Calculated properties

Within r2SCAN, VRuRh6 (space group P4/mmm) (remark: metallic, and in good metals electrons carry most of the heat) is found to have a B/G ratio of 1.70, a longitudinal sound velocity of 6.47 km s⁻¹, a shear sound velocity of 3.72 km s⁻¹, an average elastic wave velocity v_m of 4.13 km s⁻¹, a Debye temperature θ_D of 514 K and a minimum lattice thermal conductivity of 1.4 W m⁻¹ K⁻¹.

Within r2SCAN, WCrRh6 (space group P-6m2) (remark: metallic, and in good metals electrons carry most of the heat) is found to have a B/G ratio of 2.09, a longitudinal sound velocity of 5.90 km s⁻¹, a shear sound velocity of 3.19 km s⁻¹, an average elastic wave velocity v_m of 3.56 km s⁻¹, a Debye temperature θ_D of 442 K and a minimum lattice thermal conductivity of 1.2 W m⁻¹ K⁻¹.

Within r2SCAN, KPO2NH (space group R-3) is found to have a B/G ratio of 1.83, a longitudinal sound velocity of 4.98 km s⁻¹, a shear sound velocity of 2.80 km s⁻¹, an average elastic wave velocity v_m of 3.12 km s⁻¹, a Debye temperature θ_D of 394 K and a minimum lattice thermal conductivity of 1.1 W m⁻¹ K⁻¹.

Within r2SCAN, BaZn3(CO3)4 (space group R32) is found to have a B/G ratio of 3.96, a longitudinal sound velocity of 5.81 km s⁻¹, a shear sound velocity of 2.53 km s⁻¹, an average elastic wave velocity v_m of 2.85 km s⁻¹, a Debye temperature θ_D of 382 K and a minimum lattice thermal conductivity of 1.2 W m⁻¹ K⁻¹.

Within r2SCAN, PtAg2 (space group P-3m1) (remark: metallic, and in good metals electrons carry most of the heat) is found to have a B/G ratio of 3.12, a longitudinal sound velocity of 3.97 km s⁻¹, a shear sound velocity of 1.88 km s⁻¹, an average elastic wave velocity v_m of 2.12 km s⁻¹, a Debye temperature θ_D of 249 K and a minimum lattice thermal conductivity of 0.67 W m⁻¹ K⁻¹.

Within r2SCAN, Y6ZnSi2 (space group Immm) (remark: metallic, and in good metals electrons carry most of the heat) is found to have a B/G ratio of 1.41, a longitudinal sound velocity of 5.01 km s⁻¹, a shear sound velocity of 3.02 km s⁻¹, an average elastic wave velocity v_m of 3.34 km s⁻¹, a Debye temperature θ_D of 337 K and a minimum lattice thermal conductivity of 0.70 W m⁻¹ K⁻¹.

Ba2NiRhGa6 (space group R-3m) was studied in r2SCAN (remark: metallic, and in good metals electrons carry most of the heat), where its B/G ratio equals 1.97, its longitudinal sound velocity equals 4.34 km s⁻¹, its shear sound velocity equals 2.39 km s⁻¹, its average elastic wave velocity v_m equals 2.66 km s⁻¹, its Debye temperature θ_D equals 285 K and its minimum lattice thermal conductivity equals 0.66 W m⁻¹ K⁻¹.

La2Ni9Ga (space group Cmmm) was studied in r2SCAN (remark: metallic, and in good metals electrons carry most of the heat), where its B/G ratio equals 2.43, its longitudinal sound velocity equals 5.10 km s⁻¹, its shear sound velocity equals 2.63 km s⁻¹, its average elastic wave velocity v_m equals 2.95 km s⁻¹, its Debye temperature θ_D equals 362 K and its minimum lattice thermal conductivity equals 0.98 W m⁻¹ K⁻¹.

HfZrZn (space group Fmmm) was studied in r2SCAN (remark: metallic, and in good metals electrons carry most of the heat), where its B/G ratio equals 3.33, its longitudinal sound velocity equals 4.05 km s⁻¹, its shear sound velocity equals 1.88 km s⁻¹, its average elastic wave velocity v_m equals 2.11 km s⁻¹, its Debye temperature θ_D equals 233 K and its minimum lattice thermal conductivity equals 0.60 W m⁻¹ K⁻¹.

Within r2SCAN, La2Pd4CuGe3 (space group P-4m2) (remark: metallic, and in good metals electrons carry most of the heat) is found to have a B/G ratio of 4.18, a longitudinal sound velocity of 4.26 km s⁻¹, a shear sound velocity of 1.82 km s⁻¹, an average elastic wave velocity v_m of 2.05 km s⁻¹, a Debye temperature θ_D of 228 K and a minimum lattice thermal conductivity of 0.61 W m⁻¹ K⁻¹.

Sr2AgAu3 (space group Cm) was studied in r2SCAN (remark: metallic, and in good metals electrons carry most of the heat), where its B/G ratio equals 2.74, its longitudinal sound velocity equals 2.96 km s⁻¹, its shear sound velocity equals 1.46 km s⁻¹, its average elastic wave velocity v_m equals 1.64 km s⁻¹, its Debye temperature θ_D equals 168 K and its minimum lattice thermal conductivity equals 0.38 W m⁻¹ K⁻¹.

AgVTe4 (space group C2/m) was studied in r²SCAN+rVV10 (remark: metallic, and in good metals electrons carry most of the heat), where its B/G ratio equals 1.77, its longitudinal sound velocity equals 3.03 km s⁻¹, its shear sound velocity equals 1.72 km s⁻¹, its average elastic wave velocity v_m equals 1.91 km s⁻¹, its Debye temperature θ_D equals 188 K and its minimum lattice thermal conductivity equals 0.39 W m⁻¹ K⁻¹.